Computed values

Be2Si2As3P (C2) was studied in DFT-r2SCAN, where its electron density of states mass equals 0.55 m_e, its effective density of conduction states at 300 K equals 1e+19 per cm³, its distance to the next conduction band equals 0.12 eV, its hole mass equals 0.37 m_e, its hole density of states mass equals 0.92 m_e and its effective density of valence states at 300 K equals 2.2e+19 per cm³.
C12H32Cl2CuN4O8 (P-1) was studied in r2SCAN+rVV10, where its effective density of valence states at 300 K equals 8e+20 per cm³, its distance to the next valence band of its spin equals 1.72 eV and its distance to the valence top of the other spin equals 1.52 eV.
Within DFT-r2SCAN, CaAu2Al3 (C2/m) is found to have a volume of 19.4 Å³ per atom.
Within DFT-r2SCAN, Ni2RhCu3 (P2_1/m) is found to have a site moments (Rh) of 0.64 μB.
Zr3CoGa3 (C2/m) was studied in DFT-r2SCAN, where its bulk modulus equals 122 GPa.
Within DFT-r2SCAN, TaMoC (P4/nmm) is found to have a resistivity times mean free path along worst axis of 9.23 ×10⁻¹⁶ Ω m².
Within DFT-r2SCAN, MnAmOTe2 (C2/m) is found to have an elastic constant (C11) of 121 GPa, an elastic constant (C12) of 50.5 GPa, an elastic constant (C13) of 38.3 GPa, an elastic constant (C22) of 106 GPa, an elastic constant (C23) of 49.1 GPa and an elastic constant (C33) of 59.6 GPa.
Within DFT-r2SCAN, Sr4MgAg3 (Pmm2) is found to have a states at the Fermi level per eV per atom of its element (Sr 4d) of 0.70 and a states at the Fermi level per eV per atom of its element (Ag 4d) of 0.024.
RbAlF4 (P4/mbm) was studied in DFT-r2SCAN, where its field gradient Vzz (Rb) equals 0.59 ×10²¹ V/m², its field gradient's asymmetry (Rb) equals 0.29, its quadrupole coupling size (Rb) equals 1.92 MHz, its highest NQR line (Rb) equals 0.971 MHz, its field gradient Vzz (Al) equals -2.62 ×10²¹ V/m² and its field gradient's asymmetry (Al) equals 0.00.
Within DFT-r2SCAN, Hf4PS5 (C2/m) is found to have a mean Bader charge (Hf) of 2.02 e, a mean Bader charge (P) of -1.99 e and a mean Bader charge (S) of -1.21 e.
Within DFT-r2SCAN, CuSc5Te8 (F-43m) is found to have a r2SCAN gap without the coupling of 0.71 eV.
Within DFT-r2SCAN, Na2LiNp3S6 (C2/m) is found to have a nearest neighbours (Np–S) of 2.81 Å, a nearest neighbours (Li–S) of 2.87 Å and a nearest neighbours (Na–S) of 2.91 Å.